borophosphosilicate glass with a 3:2:14 molar ratio of boron to phosphorus to silicon (model composition Si₂₈B₆P₄O₇₅), reaction P=O + NH3 → P(NH2)-OH of one molecule with one P=O bond, at one 1.46 Å bond picked for a low product, with the attacked P bonded to 4 O, and the double bond's O to 1 P, in the product by r²SCAN+rVV10 (remark: the glass is a bond-switching model; other bonds change too) -> Bader atomic charge Q of the attacked phosphorus centre 3.73 e, Bader atomic charge of O in the double bond -1.43 e, net Bader charge on the reacting molecule's N -1.68 e, QTAIM charge of the transferred H atom 0.61 e
amorphous phosphosilicate with a 1:8 phosphorus-to-silicon atom ratio (represented by Si₃₂P₄O₇₄), reaction P-O + NH3 → P-NH2 + H-O of one molecule with one P-O bond, at one 1.55 Å bond picked as typical, with the attacked P bonded to 4 O, and the leaving O to 1 P and 1 Si at an angle of 147° to the bond, before the molecule comes by r²SCAN+rVV10 (remark: the glass is a bond-switching model) -> Bader atomic charge Q of the attacked phosphorus centre 3.77 e, atoms-in-molecules (AIM) net charge of the leaving oxygen -1.60 e